According to r²SCAN, bulk fcc Cu without defects (tension normal to (513) at 0 K, lateral lattice fixed, no shear, smallest cell so no slip is possible, tensile stress positive) has a normal traction at 0% strain of 0.0 GPa, a normal traction at 3% strain of 6.1 GPa, a normal traction at 6% strain of 11.0 GPa, a normal traction at 9% strain of 14.9 GPa, a normal traction at 12% strain of 17.7 GPa and a normal traction at 15% strain of 19.4 GPa.

According to RPBE, perfect CsCl-structured IrAl (tension normal to (112) at 0 K, lateral lattice fixed, no shear, smallest cell so no slip is possible, tensile stress positive) has a normal traction at 0% strain of 0.1 GPa, a normal traction at 3% strain of 9.2 GPa, a normal traction at 6% strain of 15.9 GPa, a normal traction at 9% strain of 20.9 GPa, a normal traction at 12% strain of 24.3 GPa and a normal traction at 15% strain of 26.4 GPa.

According to RPBE, substitutional Bi at the Σ7 (321)[$\bar{1}$11] symmetric tilt grain boundary in fcc Au (GB coverage of one Bi atom per 0.32 nm², uniaxial strain along the GB normal at 0 K with no lateral strain, 44-site bicrystal supercell, shortest dimension 5.1 Å, 12 Å between GBs, zero strain at the solute-free bicrystal length, positive in tension) has a normal traction at 15% strain of 4.0 GPa.

According to RPBE, the (101)[010] symmetric tilt grain boundary in C11b MoSi2 (tension ⊥ GB, T = 0 K, fixed lateral cell, 30-site bicrystal, min. width 3.2 Å, GB–GB distance 15 Å, E$_{cut}$ 450 eV, ε vs. clean bicrystal length, tension > 0) has a normal traction at 15.75% strain of 35.1 GPa.

At the PBEsol level, the (10-15)[1-210] symmetric tilt grain boundary in hcp Ru (pulled along its normal at 0 K with the lateral lattice held, 60-site bicrystal 2.7 Å across at its narrowest with boundaries 12 Å apart, 450 eV cutoff, strain counted from the clean bicrystal's length, tension positive) (remark: not fully relaxed) shows a normal traction at 10.5% strain of 17.7 GPa, a normal traction at 12% strain of 20.1 GPa, a normal traction at 15% strain of 17.8 GPa and a normal traction at 18% strain of 19.5 GPa.

At the r²SCAN level, a perfect crystal of fcc Ag (pulled normal to (111) at 0 K with the lateral lattice held and no shear, in its smallest cell, which allows no slip, tension positive) shows a normal traction at 0% strain of -0.1 GPa, a normal traction at 3% strain of 4.0 GPa, a normal traction at 6% strain of 7.3 GPa, a normal traction at 9% strain of 9.8 GPa, a normal traction at 12% strain of 11.4 GPa and a normal traction at 15% strain of 12.4 GPa.

At the r²SCAN level, a perfect crystal of fcc Ir (pulled normal to (112) at 0 K with the lateral lattice held and no shear, in its smallest cell, which allows no slip, tension positive) shows a normal traction at 18% strain of 50.7 GPa, a normal traction at 18.75% strain of 50.6 GPa, a normal traction at 19.5% strain of 50.5 GPa, a normal traction at 21% strain of 49.9 GPa, a normal traction at 24% strain of 48.2 GPa and a normal traction at 27% strain of 46.0 GPa.

At the PBEsol level, Cd substituting for Ti at the (11-21)[1-100] symmetric tilt grain boundary in hcp Ti (GB coverage of one Cd atom per 0.25 nm², uniaxial strain along the GB normal at 0 K with no lateral strain, 36-site bicrystal supercell, shortest dimension 5.1 Å, 13 Å between GBs, zero strain at the solute-free bicrystal length, positive in tension) (remark: a lower structure of the boundary may exist; the cell's two boundaries interact; the boundary hardly binds this guest, so it's unlikely to reach this coverage) shows a normal traction at 0% strain of -0.5 GPa, a normal traction at 3% strain of 4.3 GPa, a normal traction at 6% strain of 7.9 GPa, a normal traction at 9% strain of 10.7 GPa, a normal traction at 12% strain of 12.6 GPa and a normal traction at 15% strain of 14.2 GPa.